Simulation summary

Within r2SCAN+rVV10, the reaction MeSO3H → O3SMe* + H* (by O-H scission; MeSO3H = methanesulfonic acid) on bare Cu(111) (0.88 nm² cell) is found to have an O–H separation at the saddle point for the bond that breaks of 1.30 angstrom, a lower bound on ν_imag of the transition state of 1241 1/cm and a ZPE correction to E_TS (reference: separated reactants) of -0.20 eV.